First-principles data

Q: What does r²SCAN give for Zn$_{11}$Sm$_3$ (Immm, No. 71)?
A: The Sm 5d partial density of states at the Fermi level per eV per Sm atom is 1.08 and the Zn 3d partial density of states at the Fermi level per eV per Zn atom is 0.010.

Task: estimate the r²SCAN result for Mn$_3$Ta (R$\bar{3}$m, No. 166).
Answer: Ta 5d partial density of states at the Fermi level per eV per Ta atom 0.82 and Mn 3d partial density of states at the Fermi level per eV per Mn atom 0.75

Q: What does r²SCAN give for CuHf$_2$As (P2$_1$/m, No. 11)?
A: The Hf 5d partial density of states at the Fermi level per eV per Hf atom is 0.83, the Cu 3d partial density of states at the Fermi level per eV per Cu atom is 0.15, the As 4s partial density of states at the Fermi level per eV per As atom is 0.009 and the As 4p partial density of states at the Fermi level per eV per As atom is 0.074.

Q: What does r²SCAN give for Ga$_2$In$_5$Sr (Immm, No. 71)?
A: The Sr 4d partial density of states at the Fermi level per eV per Sr atom is 0.29, the In 5s partial density of states at the Fermi level per eV per In atom is 0.11, the In 5p partial density of states at the Fermi level per eV per In atom is 0.26, the Ga 4s partial density of states at the Fermi level per eV per Ga atom is 0.067 and the Ga 4p partial density of states at the Fermi level per eV per Ga atom is 0.19.

Task: estimate the r²SCAN result for ScCuZn4 (Pmma).
Answer: Sc 3d partial density of states at the Fermi level per eV per Sc atom 1.18, Cu 3d partial density of states at the Fermi level per eV per Cu atom 0.073 and Zn 3d partial density of states at the Fermi level per eV per Zn atom 0.009

Task: estimate the r²SCAN result for Sc$_4$SbS$_2$ (Cmcm, No. 63).
Answer: Sc 3d partial density of states at the Fermi level per eV per Sc atom 0.57, Sb 5s partial density of states at the Fermi level per eV per Sb atom 0.002, Sb 5p partial density of states at the Fermi level per eV per Sb atom 0.037 and S 3p partial density of states at the Fermi level per eV per S atom 0.027

Task: estimate the r²SCAN result for AlPt$_3$Sr$_2$Ge$_4$ (P$\bar{4}$m2, No. 115).
Answer: Sr 4d partial density of states at the Fermi level per eV per Sr atom 0.31, Pt 5d partial density of states at the Fermi level per eV per Pt atom 0.27, Al 3p partial density of states at the Fermi level per eV per Al atom 0.14, Ge 4s partial density of states at the Fermi level per eV per Ge atom 0.055 and Ge 4p partial density of states at the Fermi level per eV per Ge atom 0.38

Task: estimate the r²SCAN result for IrNi$_2$Sc$_8$ (C2/m, No. 12).
Answer: Sc 3d partial density of states at the Fermi level per eV per Sc atom 0.71, Ni 3d partial density of states at the Fermi level per eV per Ni atom 0.31 and Ir 5d partial density of states at the Fermi level per eV per Ir atom 0.079

Task: estimate the r²SCAN result for GaZnPdSc (F$\bar{4}$3m, No. 216).
Answer: Sc 3d partial density of states at the Fermi level per eV per Sc atom 0.74, Pd 4d partial density of states at the Fermi level per eV per Pd atom 0.17, Zn 3d partial density of states at the Fermi level per eV per Zn atom 0.013, Ga 4s partial density of states at the Fermi level per eV per Ga atom 0.025 and Ga 4p partial density of states at the Fermi level per eV per Ga atom 0.30

Task: estimate the r²SCAN result for Au$_2$La$_5$Ge$_2$ (Cmce, No. 64).
Answer: La 5d partial density of states at the Fermi level per eV per La atom 0.93, La 4f partial density of states at the Fermi level per eV per La atom 0.099, Au 5d partial density of states at the Fermi level per eV per Au atom 0.058, Ge 4s partial density of states at the Fermi level per eV per Ge atom 0.017 and Ge 4p partial density of states at the Fermi level per eV per Ge atom 0.32

Task: estimate the r²SCAN result for CaRh3Ga2 (P6/mmm).
Answer: Ca 3d partial density of states at the Fermi level per eV per Ca atom 0.16, Rh 4d partial density of states at the Fermi level per eV per Rh atom 0.64, Ga 4s partial density of states at the Fermi level per eV per Ga atom 0.052 and Ga 4p partial density of states at the Fermi level per eV per Ga atom 0.30

Task: estimate the r²SCAN result for ZnPd$_2$Zr$_3$ (P4mm, No. 99).
Answer: Zr 4d partial density of states at the Fermi level per eV per Zr atom 0.79, Pd 4d partial density of states at the Fermi level per eV per Pd atom 0.21 and Zn 3d partial density of states at the Fermi level per eV per Zn atom 0.012